DFT results

Within PET-OMat-S (machine-learned potential), a substitutional Sb impurity at the Se site in PbSe (Cmcm) (1 in every 12 substituted) (remark: doubtful: it includes the strain energy of another functional's geometry) is found to have a substitutional energy of 1.78 eV.
Within PBE+D3(BJ), a substitutional In impurity at the Si site in PbSiAs2 (R3m) (-1.5% biaxial strain in the (0001) plane (indexed on the ordered cell), 1 in 7) (remark: doubtful) is found to have a lattice parameter c of 26.12 Å.
Within DFT-LDA, the (010) facet of ordered PdGe0.5Si0.5 (Pmc2_1) (slab thickness = 12.6 Å) is found to have a work function of 4.56 eV.
Within DFT-LDA, SbSeI (Pnma) is found to have a theoretical VBM–CBM gap of 1.18 eV. As measured, it has a band gap of 1.7 eV.
The (100) surface of YNi2B2C (I4/mmm) (5.3 Å film) was studied in GGA-PBE (remark: doubtful: it includes the strain energy of another functional's geometry), where its surface energy γ equals 2.17 J/m^2.
The (10-11) facet of Ta2NbC3 (P-62m) (slab thickness = 7.5 Å) was studied in PET-OMat-S (machine-learned potential), where its surface energy γ equals 2.23 J/m^2.
Ni2AuSn (Cmcm) was studied in vdW-DF-cx, where its DOS within ~0.2 eV of EF equals 0.540 states/eV per atom.
The (010) facet of CSi2N4 (P2_1/m) (slab thickness = 6.9 Å) was studied in non-SCC DFTB (tight binding) (remark: doubtful: the cell isn't fully relaxed), where its surface energy γ equals 0.80 J/m^2.
Within r²SCAN, N substituting for O (next to 2 Ta and 1 W) in WTaO4 (P-421m) (1 in 16) is found to have a substitutional energy of 2.97 eV.
Within GGA-PBE, the (101) facet of β-Cu2HgI4 (slab thickness = 16.7 Å) is found to have a conduction band minimum below the vacuum level of 4.43 eV.
Within RPBE, the (001) facet of rock-salt TiN (Fm-3m) (slab thickness = 8.5 Å) is found to have a work function of 2.46 eV. Experiment gives TiN (Fm-3m) a work function of 3.74 eV (approximate value).
Within GGA-PBE, Ga4SbP3 (P-43m) is found to have a theoretical VBM–CBM gap of 0.39 eV.